| Compound | Space group | Theory | Result |
|---|---|---|---|
| tetragonal Hf₄PdCu | P4/mmm | r2SCAN | K0 135 GPa |
| tetragonal V₂WMn₃ | P4/mmm | r2SCAN | V-site μ_spin magnitude (incl. SOC) 1.86 μ_B; W-site μ_spin magnitude (incl. SOC) 0.59 μ_B; total spin mag. moment incl. SO coupling 2.11 μB per formula unit |